Computed values

According to PBEsol+D3(BJ), Cs4SeS4 in P-43m has an average electron effective mass of 2.80 m_e.

At the rev-vdW-DF2 level, CdSn<sub>3</sub>O<sub>4</sub> in P4mm, no. 99 shows an average electron effective mass of 0.94 m_e.

According to r²SCAN+rVV10, demicheleite-(I) (BiSI) (uniaxially strained by -4.5% along [100], zero transverse strain) has an average electron effective mass of 0.35 m_e.

According to vdW-DF, Sn<sub>3</sub>PtS<sub>8</sub> in R-3m, no. 166 (remark: doubtful) has an average electron effective mass of 0.56 m_e.

According to r²SCAN, Cu2PbO2 in C2/c has an average electron effective mass of 0.41 m_e.

At the LDA level, ordered W<sub>0.75</sub>Mo<sub>0.25</sub>Se<sub>1.5</sub>Te<sub>0.5</sub> in Pmm2, no. 25 (+5.4% shear, axes [010] and [001]) shows an average electron effective mass of 0.70 m_e.

At the PBE+D3 level, theta-Al<sub>2</sub>O<sub>3</sub> in C2/m, no. 12 (biaxially strained by -1% in the (001) plane) shows an average electron effective mass of 0.39 m_e.

At the PBEsol level, cotunnite (PbCl<sub>2</sub>) in Pnma, no. 62 (biaxially strained by +2.25% in the (010) plane) (remark: doubtful) shows an average electron effective mass of 0.60 m_e.

According to LDA, ordered Sn<sub>0.25</sub>Ge<sub>0.75</sub>Se in Pm, no. 6 (uniaxial [010] strain of -2.4%) (remark: doubtful) has an average electron effective mass of 0.38 m_e.

At the r²SCAN level, ordered W<sub>0.5</sub>Mo<sub>0.5</sub>O<sub>3</sub> in P2<sub>1</sub>, no. 4 (remark: doubtful) shows an average electron effective mass of 0.57 m_e.

According to PBE, Cd<sub>2</sub>ZnS<sub>2</sub>Se in P3m1, no. 156 (biaxially strained by +2.25% in the (0001) plane) has an average electron effective mass of 0.11 m_e.

At the PBEsol level, LiScO<sub>2</sub> in R-3m, no. 166 (remark: doubtful) shows an average electron effective mass of 0.96 m_e.

At the rSCAN level, ordered Mg<sub>0.5</sub>Cd<sub>0.5</sub>Ga<sub>2</sub>O<sub>4</sub> in F-43m, no. 216 shows an average electron effective mass of 0.25 m_e.

At the mBJ level, LiAg<sub>3</sub>I<sub>4</sub> in C2/m, no. 12 shows an average electron effective mass of 0.42 m_e.

At the PBE level, ordered W<sub>0.5</sub>Mo<sub>0.5</sub>SSe in P-6m2, no. 187 (uniaxial [1-100] strain of -0.5%) shows an average electron effective mass of 0.64 m_e.

According to PBE+D3(BJ), ordered AlSe<sub>0.5</sub>S<sub>0.5</sub> in P-6m2, no. 187 (+4.5% biaxial strain in (0001), no Poisson relaxation) (remark: doubtful) has an average electron effective mass of 0.69 m_e.